First-principles data

At the r2SCAN meta-GGA level, an O atom (bonded to 1 In and 2 Ga; 2.83 Å from the defect) at an O vacancy holding one H (charge +1; as H on metal; the missing O was bonded to 1 Ga and 2 Zn; nearest metals Ga at 1.7 Å, Zn at 2.0 Å, Ga at 3.0 Å, Zn at 3.1 Å and Ga at 3.7 Å) in low-density a-InGaZnO4 model with ρ = 5.53 g·cm⁻³ (remark: such values missed their lab check; a learned potential made the glass) shows a ¹⁷O quadrupole coupling constant (C_Q) of 6.04 MHz and an asymmetry parameter η of the electric field gradient tensor of 0.22.